An In atom (bonded to 6 O at 2.07 to 2.30 Å) in non-crystalline InGaZnO4 formed by cooling at 270 kelvin per picosecond (defect-free, quenched sample 2) was studied in LAK on r2SCAN geometries (remark: such values missed their lab check, which had only other elements; a learned potential made the glass), where its quadrupole coupling C_Q of ¹¹⁵In equals -133 MHz.